We ran PBEsol + Boltzmann transport with a constant mean free path on Chevrel phase LiMo<sub>6</sub>S<sub>8</sub> (relaxed using the r2SCAN functional) (remark: the same calculation in r2SCAN missed its lab check) and found that its ordinary weak-field Hall coefficient at 295 K (negative if electron-like) (field along a) is 1.34 ×10⁻¹⁰ m³/C, its ordinary weak-field Hall coefficient at 295 K (negative if electron-like) (field along c) is 0.374 ×10⁻¹⁰ m³/C and its ordinary weak-field Hall coefficient at 295 K (negative if electron-like) (averaged over directions) is 1.02 ×10⁻¹⁰ m³/C.

When gaseous CoCl2(C2H4)⁺ (quintet, cation of: dichloro(ethylene)cobalt) is calculated with ωB97X-D3(BJ) (remark: a ground state's spin is unsure), the zero-point energy is 1.533 eV.

When a surface Sr atom (bonded to 8 O; 1.6 Å below the surface's top heavy atom; one of 8 alike) of hydroxylated tetragonal SrTiO3(001), SrO-ended, with 3.3 OH that bridge two Sr and 3.3 lattice OH per nm² is calculated with HSE06 ΔSCF on r²SCAN+rVV10 geometries (remark: its lab check passed, but had no case like this; the real surface's full reconstruction is left out; the surface is metastable, as it has a lower form; its calibration, in a metal, may not carry over), the core-level Sr 3d5/2 binding energy (from the vacuum level, calibrated to one measured line) is 136.81 eV.

We ran HSE06 on r²SCAN+rVV10 geometries on layered hexagonal Al<sub>0.67</sub>Sc<sub>0.33</sub>N kept flat, O substituting on 12.5% of the anion sites, with vacancies on 4.17% of the cation sites compensating (fully relaxed, single Al<sub>30</sub>Sc<sub>16</sub>N<sub>42</sub>O<sub>6</sub> SQS) (remark: not checked against measurements) and found that its highest filled level relative to the wurtzite phase's (aligned at the anions) is 0.96 eV and its lowest empty level relative to the wurtzite phase's (aligned at the anions) is -0.39 eV.

When a C atom (in C7H5CoO2; bonded to O and Co, and to Si of the surface) of reacted CoCp(CO)2 (inserted into a surface Si-Si bond) on Si(100)-(2×1), with one F on each dimer atom (coverage 0.85 per nm²) is calculated with PBEsol ΔSCF on r²SCAN+rVV10 geometries (remark: its lab check passed, but had no case like this; other products may be lower), the core-level C 1s binding energy (from the vacuum level of the adsorbate-free surface, calibrated to one measured line) is 290.89 eV.

We ran transition-state theory with Eckart tunneling on PBE0-D3(BJ)//ωB97X-D3(BJ) on the gas-phase oxidative addition Ru(CH2CHCHCH2)(CO)2 + SiH2Cl2 → Ru(CH2CHCHCH2)(SiH2Cl)Cl(CO)2 (remark: the same calculation in ωB97M-V missed its lab check on rates; overstated, as the saddle lies below the reactants; may be far slower at low pressure) and found that its log10 of the rate constant in cm³ molecule⁻¹ s⁻¹ (100 °C, high-pressure limit) is -14.4, its log10 of the rate constant in cm³ molecule⁻¹ s⁻¹ (200 °C, high-pressure limit) is -14.8, its log10 of the rate constant in cm³ molecule⁻¹ s⁻¹ (300 °C, high-pressure limit) is -15.0 and its log10 of the rate constant in cm³ molecule⁻¹ s⁻¹ (400 °C, high-pressure limit) is -15.1.

When an added Al atom (bonded to 4 O at 1.77 to 1.82 Å; 2.8 Å into the monoclinic HfO2(001) from the electrode's outer plane) at Al on Hf's site (2.8 Å into the monoclinic HfO2(001) from the electrode's outer plane) in a stack of Ti<sub>3</sub>AlC(001)/m-HfO<sub>2</sub>(001)/Ti<sub>3</sub>AlC(001) MIM structure is calculated with PBEsol ΔSCF on r²SCAN geometries (remark: atoms' shifts narrowly missed their lab check; one small model of the interface; the stack's own moments are left out; the frozen core made Al's shifts 12% off in test molecules), the core-level Al 2p binding-energy shift (relative to the mean line inside the electrode without the defect) is 2.85 eV, the initial-state part of the Al 2p shift (relative to the mean line inside the electrode without the defect) is 1.62 eV and the final-state (screening) part of the Al 2p shift (relative to the mean line inside the electrode without the defect) is 1.23 eV.

When a freestanding 1.09-nm-thick (110)-oriented thin film of Ir (Fm-3m, No. 225) (8-atomic-layer slab, ordered O adsorption on the top side at a coverage of 9.5 × 10¹⁴ atoms/cm², conduction along [001] at 300 K) is calculated with r2SCAN meta-GGA (remark: not checked against measurements; for the clean film: a lower magnetic state may have been missed; for the clean film: magnetic here, unlike the bulk, perhaps spuriously; for the clean film: functionals differ widely on its moments), the ratio to the clean film's ballistic conductance (along the same crystal direction) is 0.850.

When the model's only Ga atom bonded to three N and one H in the GaN in a stack of Al2O3 on GaN(0001) is calculated with PBEsol on HSE06 geometries (remark: atoms' shifts narrowly missed their lab check; one small model of the interface; the glass has partly ordered), the initial-state Ga 2p binding-energy shift (relative to the mean line inside the GaN) is -0.27 eV.

When the reaction WO2F2* → WO2F* + F* on Si-terminated tetragonal WSi2(112) is calculated with rev-vdW-DF2 (remark: the barrier may be too low, as DFT didn't follow the whole path), the W-F distance in the transition state (breaking bond) is 2.58 Å, the magnitude of the transition state's imaginary frequency (rigid slab) is 69 cm-1, the net Bader charge on the adsorbate in the transition state is -2.24 e and the zero-point correction to the forward barrier is -0.02 eV.

When the Ru(CH<sub>2</sub>CHCHCH<sub>2</sub>) + O → Ru(CH<sub>2</sub>CHCHCH) + OH reaction with all species adsorbed on Ru(10-15) is calculated with optB88-vdW//rev-vdW-DF2 (remark: the same calculation in rev-vdW-DF2 missed its lab check), the activation barrier from the separately adsorbed reactants is 1.88 eV.

When interstitial H next to interstitial O in bixbyite In2O3 (Ia-3) (in its lowest form at each charge) is calculated with HSE06 hybrid DFT (remark: not checked against measurements), the lowest principal value of the elastic dipole (positive if it expands the crystal) (charge +1, Fermi level at the valence band top) is 9.6 eV, the middle principal value of the elastic dipole (positive if it expands the crystal) (charge +1, Fermi level at the valence band top) is 12.3 eV and the highest principal value of the elastic dipole (positive if it expands the crystal) (charge +1, Fermi level at the valence band top) is 15.5 eV.

When the gas-phase reaction Cu(dmap)2 + HF → CuF(dmap) + Hdmap (dmap: 1-dimethylamino-2-propoxo) is calculated with transition-state theory on PBE0-D3(BJ) (remark: not checked against measurements; the saddle lies below the separated products; the reactants first form a complex; the barrier from the reactants' complex may be much higher), the log10 of the rate per molecule in s⁻¹ under 100 Pa of the co-reactant (200 °C) is 5.8, the log10 of the rate per molecule in s⁻¹ under 100 Pa of the co-reactant (300 °C) is 6.6 and the log10 of the rate per molecule in s⁻¹ under 100 Pa of the co-reactant (400 °C) is 6.5.

We ran transition-state theory on rev-vdW-DF2//r²SCAN+rVV10 on trimethylaluminium adsorbed on a full inhibitor layer of (dimethylamino)trimethylsilane (bound by SiMe3(NMe2) → SiC5H14N* + ½ H2; 2.0 per nm²) on pristine W(110) (1.48 nm² supercell) (remark: not checked against measurements; with estimated vibrations) and found that its Arrhenius activation energy of molecular desorption (250 °C) is 0.32 eV, its log10 of the rate constant of molecular desorption in s⁻¹ (150 °C) is 12.0 and its log10 of the rate constant of molecular desorption in s⁻¹ (250 °C) is 12.8.

When a surface Al atom (bonded to 6 Ni and 4 Al, and to In of the adsorbate; 0.1 Å below the adsorbate-free surface's top heavy atom; one of 2 alike) beside reacted InMe3 (split into C2H6In (on Al and Ni) and CH3 (on Al and Ni)) on bare NiAl(110) (coverage 1.08 per nm²) is calculated with r²SCAN ΔSCF on r²SCAN+rVV10 geometries (remark: its lab check passed, but had no case like this; other products may be lower), the core-level Al 2p3/2 binding-energy shift (relative to the substrate's own line) is -0.03 eV, the initial-state part of the Al 2p3/2 shift (relative to the substrate's own line) is 0.22 eV and the final-state (screening) part of the Al 2p3/2 shift (relative to the substrate's own line) is -0.25 eV.

When (cyclopentadienyl)tris(dimethylamido)hafnium adsorbed on a full inhibitor layer of butyltrihydroxysilane (bound by Si(nBu)(OH)3 + NH2* → SiC4H11O3* + NH3; 3.4 per nm²) on amorphous Si<sub>3</sub>N<sub>4</sub> film surface with NH<sub>2</sub> and NH site densities of 4.3 and 4.3 nm⁻², respectively (in-plane cell area 1.16 nm², pressure of the gas 10 Pa) is calculated with transition-state theory on optB88-vdW//r²SCAN+rVV10 (remark: not checked against measurements; one patch of a glass that a learned potential made; the slab has a lower form; with estimated vibrations), the log10 of the equilibrium fractional coverage by the intact molecule, ignoring reactions (250 °C) is -6.1.

When an O atom (bonded to 2 Si at 1.62 to 1.64 Å with an angle of 132°; 3.4 Å from the defect's centre; 1.6 Å into the Si from the interface) at a Si dangling bond (backed by three Si, a model of the Pb1 centre) (charge 0; spin moment 1 μB; 1.1 Å into the Si from the interface) in a stack of SiO2 on Si(001) (model 3) is calculated with r²SCAN ΔSCF on HSE06 geometries (remark: atoms' shifts narrowly missed their lab check; one small model of the interface; the mean of any spin-split line), the core-level O 1s binding-energy shift (relative to the same atom without the defect) is -0.05 eV.

When an O vacancy near the interface of amorphous Al2O3 on amorphous InGa3Zn2O8 (1.1 Å into the amorphous InGa3Zn2O8 from interface 1, total charge +2, reaction: H in the O vacancy + H on a nearby anion → the vacancy + H2) is calculated with r²SCAN + harmonic transition-state theory (remark: one path at one site in one model; the reactants have a lower arrangement; only H's modes are counted; no tunnelling; not checked against measurements), the kinetic isotope effect on the forward rate, hydrogen over deuterium (at 125 °C) is 2.7 and the kinetic isotope effect on the forward rate, hydrogen over deuterium (at 400 °C) is 2.0.

We ran DD-PBE0 on HSE06 geometries on the complex formed by a N atom occupying an O lattice site and a N atom occupying an O lattice site in InGaZnO<sub>4</sub> (P2/m, No. 10) (Ga and Zn ordered in rows, charge +3, spin 1/2, on the O site with 2 Ga and 2 Zn at a mean 1.99 Å and the O site with 1 Ga and 3 In at a mean 2.15 Å, about Cs symmetry, nucleus: Ga with 3 O at 1.80 to 1.83 Å and 1 N at 1.98 Å, 2.47 Å from the atom with the most spin) (remark: the sign means little, as η is near 1) and found that its quadrupole coupling eQVzz/h of ⁶⁹Ga is 42.6 MHz.

We ran DFT (PBEsol) on TlTe (I4/mcm, No. 140) (relaxed using the r2SCAN functional) (remark: without dispersion, so weakly bound layers or chains may lie too far apart) and found that its product ρλ of resistivity and mean free path (constant mean free path, along a) is 107 ×10⁻¹⁶ Ω m², its product ρλ of resistivity and mean free path (constant mean free path, along c) is 26.2 ×10⁻¹⁶ Ω m² and its product ρλ of resistivity and mean free path (constant mean free path, from the conductivity's mean over directions) is 52.6 ×10⁻¹⁶ Ω m².

When Co migration by the interstitial mechanism in Ti5Si3 (P63/mcm) is calculated with RPBE on r²SCAN geometries (remark: not checked against measurements), the migration barrier (along [001]) is 0.41 eV, the upper bound on the migration barrier (in all three dimensions) is 2.11 eV and the solution energy at the highest saddle (against bulk Co) is 0.94 eV.

When the reaction BCl3(g) + H* → BCl2* + HCl(g) (exchange with a surface group; the two bonds swap partners) at a surface Ge atom next to Ge on H-passivated Si(001)-(2×1) (2.36 nm² surface cell) is calculated with transition-state theory on ωB97M-V//r²SCAN+rVV10 (remark: not checked against measurements), the log10 of the rate of crossing the barrier in s⁻¹ (from the gas at 1 Torr, per free site, 400 °C) is -8.0, the log10 of the rate of crossing the barrier in s⁻¹ (from the gas at 1 Torr, per free site, 600 °C) is -5.5, the log10 of the rate of crossing the barrier in s⁻¹ (from the gas at 1 Torr, per free site, 800 °C) is -4.0, the log10 of the rate of crossing the barrier in s⁻¹ (from the gas at 1 Torr, per free site, 1000 °C) is -2.9, the log10 of the rate constant of crossing the barrier in s⁻¹ (from the adsorbed state, 400 °C) is 0.4 and the log10 of the rate constant of crossing the barrier in s⁻¹ (from the adsorbed state, 600 °C) is 3.1.

We ran r2SCAN meta-GGA on a self-trapped-hole peroxide center with net charge +2 in amorphous In-Zn mixed oxide ([In]:[Zn] = 1:2) (on atoms within a few Å of an O site at the top of the valence band, originally bonded to Zn at 1.91 Å, Zn at 2.00 Å, In at 2.11 Å, Zn at 2.40 Å) (remark: a learned potential made the glass; not checked against measurements, and a related check on crystals missed; one site in one model; the holes would rather be in the valence band) and found that its transition level below conduction band (+2/0) is 1.04 eV and its transition level above valence band (+2/0) is -0.14 eV.

When gaseous AlCl3(NMe3) (name: trichloro(trimethylamine)aluminium) is calculated with ωB97M-V//ωB97X-D3(BJ), the N 2p share of the extra electron's orbital in the fragmented anion is 69 %, the H 1s share of the extra electron's orbital in the fragmented anion is 17 %, the C 2p share of the extra electron's orbital in the fragmented anion is 8 % and the root-mean-square radius of the extra electron's orbital in the fragmented anion is 1.8 Å.